First-principles data

[r2SCAN] Y₆CuAu₅ (Cmmm, #65): interband ε2 (0.5 eV) = 63, interband ε2 (0.75 eV) = 49, interband ε2 (1 eV) = 28, interband ε2 (1.25 eV) = 12, interband ε2 (1.5 eV) = 6.1, interband ε2 (2 eV) = 5.1
[r2SCAN] Gd2MgTl (Fm-3m): interband ε2 (0.5 eV) = 38, interband ε2 (0.75 eV) = 36, interband ε2 (1 eV) = 39, interband ε2 (1.25 eV) = 30, interband ε2 (1.5 eV) = 24, interband ε2 (2 eV) = 23
[r2SCAN] Ni₂Cu₅Zn₂ (Cm, #8): interband ε2 (3 eV) = 8.5, interband ε2 (5 eV) = 7.1
[r2SCAN] Ti₂Ta₄W (P1̄, #2): interband ε2 (0.5 eV) = 151, interband ε2 (0.75 eV) = 78, interband ε2 (1 eV) = 43, interband ε2 (1.25 eV) = 26, interband ε2 (1.5 eV) = 19, interband ε2 (2 eV) = 14
[r2SCAN] La2CuZn4Al3 (P-4m2): interband ε2 (0.5 eV) = 79, interband ε2 (0.75 eV) = 36, interband ε2 (1 eV) = 25, interband ε2 (1.25 eV) = 22, interband ε2 (1.5 eV) = 22, interband ε2 (2 eV) = 21
[r2SCAN] MgZrNiRh (F-43m): interband ε2 (3 eV) = 16, interband ε2 (5 eV) = 9.1
[r2SCAN] L21 Ni₂VAl: interband ε2 (0.5 eV) = 61, interband ε2 (0.75 eV) = 42, interband ε2 (1 eV) = 26, interband ε2 (1.25 eV) = 22, interband ε2 (1.5 eV) = 17, interband ε2 (2 eV) = 16
[r2SCAN] Ti4Mn3Co (P4/mmm): interband ε2 (3 eV) = 24, interband ε2 (5 eV) = 11
[r2SCAN] Pr2Mn3Cu9As7 (P-6): interband ε2 (0.5 eV) = 15, interband ε2 (0.75 eV) = 13, interband ε2 (1 eV) = 16, interband ε2 (1.25 eV) = 21, interband ε2 (1.5 eV) = 25, interband ε2 (2 eV) = 24
[r2SCAN] La₂Zn₄Al₃Ge (P4̄m2, #115): interband ε2 (0.5 eV) = 99, interband ε2 (0.75 eV) = 52, interband ε2 (1 eV) = 31, interband ε2 (1.25 eV) = 29, interband ε2 (1.5 eV) = 28, interband ε2 (2 eV) = 28
[r2SCAN] NaPtPb₂ (Cmcm, #63): interband ε2 (3 eV) = 11, interband ε2 (5 eV) = 6.6
[r2SCAN] Ir₃PtB₃ (R3̄, #148): interband ε2 (0.5 eV) = 79, interband ε2 (0.75 eV) = 60, interband ε2 (1 eV) = 51, interband ε2 (1.25 eV) = 41, interband ε2 (1.5 eV) = 29, interband ε2 (2 eV) = 20
[r2SCAN] YMnIr (Imma, #74): interband ε2 (3 eV) = 16, interband ε2 (5 eV) = 8.5
[r2SCAN] MgRh2Zn2Ga2 (R-3m): interband ε2 (0.5 eV) = 69, interband ε2 (0.75 eV) = 31, interband ε2 (1 eV) = 18, interband ε2 (1.25 eV) = 11, interband ε2 (1.5 eV) = 10, interband ε2 (2 eV) = 13
[r2SCAN] Sr2AuSn (P4/mmm): interband ε2 (3 eV) = 7.3, interband ε2 (5 eV) = 4.8
[r2SCAN] Cu₅P (Cmmm, #65): interband ε2 (0.5 eV) = 51, interband ε2 (0.75 eV) = 33, interband ε2 (1 eV) = 23, interband ε2 (1.25 eV) = 16, interband ε2 (1.5 eV) = 12, interband ε2 (2 eV) = 12
[r2SCAN] Ba₃Ru₂Sn₇ (Cmmm, #65): interband ε2 (0.5 eV) = 63, interband ε2 (0.75 eV) = 41, interband ε2 (1 eV) = 44, interband ε2 (1.25 eV) = 35, interband ε2 (1.5 eV) = 20, interband ε2 (2 eV) = 12
[r2SCAN] Fe6RhIr (P4/mmm): interband ε2 (0.5 eV) = 53, interband ε2 (0.75 eV) = 56, interband ε2 (1 eV) = 33, interband ε2 (1.25 eV) = 33, interband ε2 (1.5 eV) = 29, interband ε2 (2 eV) = 24
[r2SCAN] V3W4Cr (P4/mmm): interband ε2 (0.5 eV) = 45, interband ε2 (0.75 eV) = 33, interband ε2 (1 eV) = 34, interband ε2 (1.25 eV) = 34, interband ε2 (1.5 eV) = 29, interband ε2 (2 eV) = 26
[r2SCAN] Sr₂LaIn (P4mm, #99): interband ε2 (0.5 eV) = 29, interband ε2 (0.75 eV) = 38, interband ε2 (1 eV) = 33, interband ε2 (1.25 eV) = 27, interband ε2 (1.5 eV) = 21, interband ε2 (2 eV) = 11
[r2SCAN] MgAg₄ (Immm, #71): interband ε2 (3 eV) = 3.0, interband ε2 (5 eV) = 3.4
[r2SCAN] MgGaSn₄ (P2₁/c, #14): interband ε2 (3 eV) = 9.8, interband ε2 (5 eV) = 2.4
[r2SCAN] PuHSe (P6̄m2, #187): interband ε2 (0.5 eV) = 13, interband ε2 (0.75 eV) = 11, interband ε2 (1 eV) = 7.0, interband ε2 (1.25 eV) = 3.5, interband ε2 (1.5 eV) = 1.7, interband ε2 (2 eV) = 1.5
[r2SCAN] Ba₄Mg (I4/mmm, #139): interband ε2 (0.5 eV) = 36, interband ε2 (0.75 eV) = 35, interband ε2 (1 eV) = 31, interband ε2 (1.25 eV) = 20, interband ε2 (1.5 eV) = 13, interband ε2 (2 eV) = 8.8